Calculated properties

## bare Cu(111) versus 4H-SiC(0001), with one OH on each top Si atom, initial uptake of tetrakis(tert-butoxo)hafnium with no inhibitor, precursor pressure of 10 Pa
transition-state theory on optB88-vdW//r2SCAN+rVV10 (no better than guessing on published processes) results
remark: r2SCAN+rVV10 missed its lab check on sticking probabilities; first steps on ideal surfaces, not a film's selectivity; this approach missed its lab check on selectivity
log10 of the uptake rate on Cu(111) over that on hydroxylated SiC (150 °C): 3.3